First-principles data

PdNiGe2 (Pmn21), +1% uniaxial strain along [100] by DFT-PBEsol => D(E) averaged from about 0.2 eV below to about 0.2 eV above E_F 0.264 states/eV per atom, strain-induced change in total energy 0.075 meV per atom, uniaxial stress (tension positive) 0.388 GPa